DFT results

Crystal & Symmetry & System & Functional & Theoretical band gap E$_{g}$ [eV] \\
\hline
ZrPbO$_{3}$ & No. 38 & -0.75% [001] uniaxial strain & AK13 & 3.92 \\